DFT results

Task: estimate the r2SCAN meta-GGA result for ThCr2Si2-type Co$_2$Si$_2$Sr.
Answer: mass density 5.26 g/cc, cohesive energy 4.57 eV/atom and Fermi-level density of states 0.316 per eV per atom

Q: What does DD-r2SCANH with spin-orbit coupling give for Li3SbS4 [I-42m]?
A: The offset of the lowest direct gap above the band gap computed with DD-r²SCANH is 0.05 eV.

Q: What does r2SCAN+U+rVV10 give for CsWCl4 [P4/mmm]?
A: The maximum local magnetic moment is 1.87 Bohr magnetons, the magnetization is 0.00 T and the energy of the lowest non-ferromagnetic order relative to the ferromagnetic state is -116.9 meV per magnetic atom.

Task: estimate the r2SCAN meta-GGA result for BCo$_2$Mn$_2$ [Ibam].
Answer: mass density 7.36 g/cc, cohesive energy 4.58 eV/atom and Fermi-level density of states 0.44 per eV per atom

Task: estimate the r2SCAN+rVV10 result for Br$_4$Li$_2$Mg [I$\bar{4}$2m].
Answer: E$_f$ -1.67 eV/atom

Q: What does r2SCAN meta-GGA give for Se$_3$Y$_4$ [Pm$\bar{3}$m]?
A: The E$_f$ is -1.65 eV/atom.

Q: What does r2SCAN meta-GGA give for Ga$_4$Ge$_2$Mn$_6$Sc [P6/mmm]?
A: The E$_f$ is -0.23 eV/atom.

Q: What does PBEsol+U+V give for FMnO$_3$Ta [P4$_1$] (element: Mn)?
A: The average U value from linear response theory is 6.63 eV, the average metal–ligand intersite Hubbard V from linear response is 0.95 eV and the d-projected weight at the valence-band maximum (VBM) within PBEsol+U+V is 35 %.

Q: What does PBE0 give for CFKO$_2$ [Pnma]?
A: The net magnetization is 0.00 μ_B/atom.

Q: What does r2SCAN+U give for AsMn$_7$O$_{12}$ [F$\bar{4}$3m]?
A: The E$_f$ is -1.90 eV/atom.

Q: What does r2SCAN meta-GGA give for MgFeF6 [P42nm]?
A: The E$_f$ is -2.78 eV/atom.

Task: estimate the DFT (PBE) result for ClO$_4$PbRe [Pmn2$_1$].
Answer: net magnetization 0.00 μ_B/atom

Task: estimate the PBEsol+DMFT at 600 K with a fixed double counting, paramagnetic result for Co$_3$Y [R$\bar{3}$m] (double counting: fixed, kelvin: 600).
Answer: DMFT spectral gap in the paramagnetic state 0.0 eV, mass enhancement m*/m from DFT+DMFT 1.9, coefficient of the T-linear electronic heat capacity per formula unit in DMFT 30.1 mJ/(mol K²), max. long-lived local moment m$_z$ (DMFT, PM phase) 0.7 Bohr magnetons and maximum instantaneous local moment along a single axis (DMFT) 1.57 Bohr magnetons

Task: estimate the HSE06+D3 result for LuOF [P-3m1] (no spin).
Answer: E$_f$ -4.00 eV/atom

Q: What does HSE06 hybrid DFT give for CsCaBi [P4/nmm]?
A: The calculated lowest direct bandgap is 1.81 eV.

Q: What does r2SCAN meta-GGA give for Sr2Fe2OS2F2 [I4/mmm]?
A: The E$_f$ is -2.38 eV/atom.